First-principles data

EAM (force field) run on Au3Cu2 (R-3m, no. 166) finished: wavenumber of the lowest-lying optical phonon at the Brillouin zone centre (negative if imaginary) = 34.49 cm^-1
r2SCAN+rVV10 run on ordered Ge0.5Si0.5C (R3m, no. 160) (remark: without LO-TO splitting) finished: highest Γ-point phonon frequency = 905 cm^-1
DFT-LDA run on HgTl4P4Te (R3m, no. 160) finished: volume per atom = 28.1 Å^3/atom
MACE-MPA-0 (machine-learned potential) run on osmium tetraphosphide (OsP4) (C2221, no. 20) finished: wavenumber of the lowest-lying optical phonon at the Brillouin zone centre (negative if imaginary) = 114.3 cm^-1
r2SCAN+D3(BJ) run on TaNb2MoS8 (P-6m2, no. 187), uniaxial [1-100] strain of +1.5% finished: unit-cell parameter a = 3.321 Å, unit-cell parameter c = 24.41 Å, density = 5.175 g/cm3, mean nearest-neighbor separation = 2.452 Å, minimum first-shell coordination distance d_min of Mo = 2.428 Å, largest Mo–ligand distance in the first coordination shell = 2.444 Å
DFT (PBEsol) run on IrAsTe (Pmn21, no. 31) finished: wavenumber of the lowest-lying optical phonon at the Brillouin zone centre (negative if imaginary) = 95.27 cm^-1
HSE06+D3 run on C8H10O4 (P21, no. 4) finished: calculated energy band gap = 6.70 eV
MS0 run on BaCo2Pb2 (I4/mmm) finished: magnetic moment = 0.70 μB/atom
SevenNet-0 (machine-learned potential) run on Co3GeO4 (I-42m, no. 121) finished: volume per atom = 12.3 Å^3/atom
DFT (PBEsol) run on hexagonal Mn3Ge, uniaxial [0001] strain of +1.5% finished: electronic DOS in a window of about ±0.2 eV centered on the Fermi energy = 1.253 states/eV per atom, degree of spin polarisation around EF = 49.54 %, largest on-site spin moment = 1.493 Bohr magnetons, total energy per atom referenced to zero strain = 2.526 meV atom⁻¹, applied uniaxial stress (σ > 0 for tension) = 5.260 GPa; vs experiment: unstrained Mn3Ge (D0_19, P63/mmc): ordered moment 2.4 μB (for Mn, 77 K, composition Mn3.4Ge)
MS0 run on RuPd3Ge2Si2 (P4mm), +0.75% biaxial strain in the (001) plane finished: magnetic moment = 0.07 μB/atom
DFT (PBEsol) run on Fe2Ru9Cu (P4/mmm, no. 123), biaxially strained by -0.75% in the (001) plane finished: electronic DOS in a window of about ±0.4 eV centered on the Fermi energy = 1.154 states/eV per atom, degree of spin polarisation around EF = -4.29 %, largest on-site spin moment = 0.758 Bohr magnetons, total energy per atom referenced to zero strain = 1.785 meV atom⁻¹, mean biaxial stress (tension positive) = -3.241 GPa
DFT (PBEsol) run on VMnCoGe (P4mm, no. 99) finished: enthalpy of formation = -0.25 eV per atom
DFT (PBEsol) run on Mo12Co3Ir (Fm-3, no. 202) finished: electronic DOS in a window of about ±0.4 eV centered on the Fermi energy = 1.109 states/eV per atom, degree of spin polarisation around EF = -13.68 %, largest on-site spin moment = 0.969 Bohr magnetons
hybrid DFT (HSE06) run on BaSr2Ca3O6 (C2, no. 5) finished: electron effective mass m* = 0.45 m₀
DFT (r2SCAN) run on Ca2Co2CuO5 (Amm2, no. 38), biaxially strained by +2% in the (001) plane (remark: doubtful: the run may have ended in a false, metastable or unconverged electronic or spin state) finished: volume per atom = 12.0 Å^3/atom
hybrid DFT (HSE06) run on BaLaFeO4 (I4mm) finished: largest on-site spin moment = 4.179 Bohr magnetons
DFT-LDA run on CdInAsTe (R3m) finished: wavenumber of the lowest-lying optical phonon at the Brillouin zone centre (negative if imaginary) = 32.52 cm^-1
rMS-RPBEl run on Sn3Cd2SeTe4 (R3m, no. 160) (remark: doubtful: it includes the strain energy of another functional's geometry) finished: enthalpy of formation = -0.28 eV per atom
DFT-LDA run on vanadia (V2O5) (Pbam, no. 55), sheared by +4.5% between the [010] and [001] axes finished: calculated energy band gap = 1.24 eV; vs experiment: unstrained V2O5 (Pmmn): band gap 2.3 eV
HSE03 run on CaLaCo4Ge4 (P4/mmm, no. 123) finished: electronic DOS in a window of about ±0.2 eV centered on the Fermi energy = 0.381 states/eV per atom
DFT (PBEsol) run on FePd3Cu (Cmcm, no. 63) finished: bulk modulus B = 194 GPa
PET-MAD-S 1.6 (machine-learned potential) run on sodium tetraselenophosphate (Na3PSe4) (Pmn21, no. 31) (remark: without LO-TO splitting) finished: highest Γ-point phonon frequency = 433 cm^-1
DFT (r2SCAN) run on Mn4Co8ZnIn3 (Pm-3m), -0.5% biaxial strain in the (110) plane (remark: doubtful) finished: volume per atom = 13.0 Å^3/atom
r2SCAN+D3(BJ) run on Hf3Br2Cl4 (P3m1, no. 156), -2.25% biaxial strain parallel to (0001), zero out-of-plane strain finished: calculated energy band gap = 0.62 eV
r2SCAN+D3(BJ)-ATM run on Lu2Si2O7 (C2/m), at 4.5 GPa finished: mh* (harmonic average over directions) = 2.608 m₀
DFT (r2SCAN) run on CuSnBi (R-3m), at 1.5 GPa finished: volume per atom = 23.9 Å^3/atom
LDA+U run on U3ReO12 (Im-3m, no. 229), biaxially strained by +0.75% in the (110) plane (remark: doubtful) finished: electronic DOS in a window of about ±0.4 eV centered on the Fermi energy = 0.179 states/eV per atom, degree of spin polarisation around EF = 74.33 %
MACE-MPA-0 (machine-learned potential) run on Sc5TiZn6 (Immm, no. 71) finished: volume per atom = 18.0 Å^3/atom
WC run on La2Al2Pb3Ge (P3m1, no. 156), uniaxial [11-20] strain of -0.8% finished: electronic DOS in a window of about ±0.2 eV centered on the Fermi energy = 0.538 states/eV per atom
hybrid DFT (HSE06) run on NiCuAl2 (P4/mmm, no. 123), biaxially strained by +1% in the (001) plane finished: electronic DOS in a window of about ±0.2 eV centered on the Fermi energy = 0.172 states/eV per atom, average vF = 13.22 10⁵ m/s, total energy per atom referenced to zero strain = 1.340 meV atom⁻¹, mean biaxial stress (tension positive) = 2.381 GPa
HISS+SOC run on β-YDS (C2/m, no. 12) finished: calculated energy band gap = 7.52 eV